First-principles data

[DD-r2SCAN] α-quartz SiO2 (space group P3221), F on O's site, net spin 0 μB at charge +1 and 1 μB at charge 0 (remark: one charge is never the lowest (negative U); one vibration describes it poorly; from an extrapolated curve; such barriers missed their lab check, and real ones can be far lower): classical electron capture barrier at charge +1 from the configuration coordinate diagram = 0.12 eV, Marcus barrier for electron capture in charge state +1 = 0.01 eV, Marcus activation energy for hole capture by the defect in charge state 0 = 0.72 eV
[DFT-HSE06] wurtzite GaN (space group P63mc), F on N's site, net spin 0 μB at charge +2 and 1 μB at charge +1 (remark: one charge is never the lowest (negative U); one vibration describes it poorly; such barriers missed their lab check, and real ones can be far lower): classical hole trapping barrier from configuration-coordinate potential energy curves, defect charge +1 before capture = 0.73 eV
[HISS] corundum (Al2O3), hafnium at the aluminum position (HfAl), net spin 0 μB at charge -1 and 1 μB at charge -2 (remark: such barriers missed their lab check, and real ones can be far lower): classical electron capture barrier at charge -1 from the configuration coordinate diagram = 0.06 eV, Marcus barrier for electron capture in charge state -1 = 0.07 eV
[DFT-HSE06] diamond cubic Si (space group Fd-3m), Se on Si's site next to a vacancy of Si, net spin 2 μB at charge 0 and 1 μB at charge -1 (remark: the spin is unsure; such barriers missed their lab check, and real ones can be far lower): classical electron capture barrier at charge 0 from the configuration coordinate diagram = 0.01 eV, Marcus barrier for electron capture in charge state 0 = 0.01 eV, Marcus activation energy for hole capture by the defect in charge state -1 = 0.94 eV
[DFT-r2SCAN] monoclinic HfO2 (space group P21/c), Se on O's site, on the O site with 3 Hf neighbours at a mean 2.08 Å, net spin 1 μB at charge +1 and 0 μB at charge 0 (remark: it has rearranged away from the named sites; one charge is never the lowest (negative U); from an extrapolated curve; such barriers missed their lab check, and real ones can be far lower): classical electron capture barrier at charge +1 from the configuration coordinate diagram = 0.92 eV
[DFT-HSE06] m-ZrO2, sulfur at the oxygen position (SO), on the O site with 3 Zr neighbours at a mean 2.09 Å, net spin 0 μB at charge +6 and 1 μB at charge +5, in a metastable form at charge +5 (remark: it has rearranged away from the named sites; one charge is never the lowest (negative U); an unsure charge correction; from an extrapolated curve; such barriers missed their lab check, and real ones can be far lower): classical electron capture barrier at charge +6 from the configuration coordinate diagram = 0.08 eV, Marcus barrier for electron capture in charge state +6 = 0.04 eV
[DFT-r2SCAN] beta-Ga2O3, carbon at the oxygen position (CO), on the O site with 3 Ga neighbours at a mean 1.91 Å, net spin 1 μB at charge +3 and 0 μB at charge +2, in a metastable form at charge +2 (remark: it has rearranged away from the named sites; one charge is never the lowest (negative U); a lower electronic state was found; the host also self-traps holes; such barriers missed their lab check, and real ones can be far lower): classical hole trapping barrier from configuration-coordinate potential energy curves, defect charge +2 before capture = 0.01 eV, Marcus activation energy for hole capture by the defect in charge state +2 = 0.00 eV
[DFT-r2SCAN] InGaZnO4 (space group P2/m), interstitial Ga, with its cations ordered, net spin 1 μB at charge +2 and 0 μB at charge +1, in a metastable form at charge +2 (remark: one charge is never the lowest (negative U); the same atoms are lower as another defect; such barriers missed their lab check, and real ones can be far lower): classical hole trapping barrier from configuration-coordinate potential energy curves, defect charge +1 before capture = 0.22 eV